freestanding HfO<sub>2</sub> membrane with (100) faces and 8 cation layers, derived from the centrosymmetric Pbcn polymorph, indexed on a 4.9 × 5.7 × 5.2 Å cell, bare by r2SCAN+rVV10 (remark: this method missed its lab check) => interlayer relaxation between cation layers 1 and 2 relative to the bulk (numbered from the surface, averaged over both faces) -0.6 %, interlayer relaxation between cation layers 2 and 3 relative to the bulk (numbered from the surface, averaged over both faces) 0.3 %, interlayer relaxation between cation layers 3 and 4 relative to the bulk (numbered from the surface, averaged over both faces) 0.1 %, interlayer relaxation between cation layers 4 and 5 relative to the bulk (numbered from the surface, averaged over both faces) 0.2 %
the reaction NiCp2(g) + SiH4(g) → NiSi(s) + 2 CpH(g) + H2(g) by optB88-vdW//rev-vdW-DF2 (remark: this method missed its lab check, putting depositions too far uphill) => reaction energy (electronic) -1.95 eV, free energy change of the reaction at 200 °C, 1 bar of each gas -2.45 eV, free energy change of the reaction at 300 °C, 1 bar of each gas -2.57 eV, free energy change of the reaction at 400 °C, 1 bar of each gas -2.69 eV
dissociative electron attachment to gas-phase Se(SH) giving SH⁻ and Se by CCSD(T)//ωB97X-D3(BJ) (remark: not checked against measurements) => thermodynamic energy threshold E<sub>thr</sub> at 0 K 0.35 eV
clean Mo(110) surface, surface Mo atom (bonded to 10 Mo, and to 2 Cl of the adsorbate; 0.1 Å above the adsorbate-free surface's top heavy atom) beside the adsorbed product of the step MoCl4* → MoCl3* + Cl* (earlier: MoCl5 dissociates at its bond to Cl), coverage 0.89 per nm² by r2SCAN ΔSCF on r2SCAN+rVV10 geometries (remark: its lab check passed, but had no case like this; the product may have lower forms) => E<sub>B</sub>(Mo 3d5/2) (E<sub>F</sub> = 0, calibrated to one experimental line) 227.85 eV, Mo 3d5/2 binding energy shift relative to the substrate peak -0.04 eV, ΔBE_initial(Mo 3d5/2) vs. substrate peak 0.18 eV, screening component of the substrate-referenced molybdenum 3d5/2 binding-energy shift -0.22 eV
neutral complex [Au(C<sub>3</sub>H<sub>4</sub>N<sub>2</sub>)(OH)] in water, linear, singlet, ligand bound by 1 ring N, protonated at ring N; ligand, in any protonation state: imidazole by B3LYP-D4/C-PCM with no outer waters => highest harmonic vibrational frequency 3786 cm^-1
neutral Ca atom interacting with a neutral Mn atom in vacuum, lowest electronic state found, positive if the Mn end is positive by scalar-relativistic r2SCAN => electric dipole moment at an internuclear distance of 1.1 Å 1.00 D, electric dipole moment at an internuclear distance of 1.2 Å 0.38 D, electric dipole moment at an internuclear distance of 1.3 Å -0.32 D, electric dipole moment at an internuclear distance of 1.4 Å -1.06 D, electric dipole moment at an internuclear distance of 1.5 Å -4.53 D, electric dipole moment at an internuclear distance of 1.6 Å -4.58 D
otherwise bare Si(001)-(2×1), reaction Cl* + H* → HCl(g) (recombinative desorption) at neighbouring atoms of two dimers in one row (Si-Cl and C-H), 2.36 nm² cell by r2SCAN+rVV10 (remark: not checked against measurements; a state with two lone dangling bonds may have a lower, spin-polarized form; other bonds change too; the surface rearranged as it relaxed) => energy of reaction to the separated products 2.87 eV, energy of reaction to the adsorbed products (desorption not included) 2.58 eV, desorption energy E<sub>des</sub> (gaseous product) 0.29 eV
clean C54-TiSi<sub>2</sub>(001) surface, reaction Hf(NEtMe)4 → Hf(NEtMe)3* + NEtMe* (with further changes of bonds; Hf(NEtMe)4 = tetrakis(ethylmethylamido)hafnium), 1.57 nm² cell by r2SCAN+rVV10 (remark: other bonds change too; the saddle may be that of another motion; the slab has a lower form) => Bader charge on the reacting Ti atom in the transition state 1.40 e, Bader charge on the reacting Hf atom in the transition state 2.10 e, Bader charge on the reacting N atom in the transition state -1.21 e
a-HfAl<sub>2</sub>O<sub>5</sub>, reaction Al-O + H2O → Al-OH + H-O of one molecule with one Al-O bond, at one 1.77 Å bond picked as typical, with the attacked Al bonded to 4 O, and the leaving O to 2 Al and 1 Hf at angles of 113° and 142° to the bond, in the product by r2SCAN+rVV10 (remark: a learned potential made the glass; other bonds change too; the attacked bond doesn't fully break) => distance between the attacked Al and the leaving O 1.88 Å, Al–O distance (attacked atom to the molecule's O) 1.93 Å, d(O_molecule–H_transferred) 3.51 Å, interatomic distance between the departing O and the migrating H 1.00 Å
diamond (C), C self-interstitial, in its lowest form at each charge by HSE06 hybrid DFT => shift of the defect formation energy on -1.5% hydrostatic volume change, q = -1, Fermi level pinned at the valence band maximum 477 meV, shift of the defect formation energy on +1.5% hydrostatic volume change, q = -1, Fermi level pinned at the valence band maximum -466 meV, ΔE<sub>f</sub> at -2% biaxial strain in the (001) plane, lowest-energy defect orientation, q = -1, E<sub>F</sub> = E<sub>VBM</sub> 145 meV, ΔE<sub>f</sub> at +2% biaxial strain in the (001) plane, lowest-energy defect orientation, q = -1, E<sub>F</sub> = E<sub>VBM</sub> -1911 meV, ΔE<sub>form</sub> (-1% strain, uniaxial stress ∥ [110], q = -1, E<sub>F</sub> at VBM, most stable orientation) 15 meV, ΔE<sub>form</sub> (+1% strain, uniaxial stress ∥ [110], q = -1, E<sub>F</sub> at VBM, most stable orientation) -483 meV
gas-phase reaction CH3CH(OH)CH2NCH2 → CH3CHCHNCH2 + H2O by transition-state theory on r2SCAN-D4//PBE0-D3(BJ) with Lindemann falloff (remark: the same calculation in ωB97M-V missed its lab check on main-group rates) => log10 k(T, p) in s⁻¹ for T = 300 °C, p = 100 Pa, bath gas N<sub>2</sub> -7.8
gaseous SiPh, name: phenylsilicon by binary-encounter-Bethe (BEB) theory on Hartree-Fock orbitals with an ωB97M-V threshold (remark: not checked against measurements) => electron-impact total ionization cross section (TICS) at 50 eV 15.9 Å², electron-impact total ionization cross section (TICS) at 70 eV 16.3 Å², electron-impact total ionization cross section (TICS) at 100 eV 15.5 Å², electron-impact total ionization cross section (TICS) at 200 eV 11.9 Å², electron-impact total ionization cross section (TICS) at 500 eV 6.86 Å², electron-impact total ionization cross section (TICS) at 1000 eV 4.13 Å²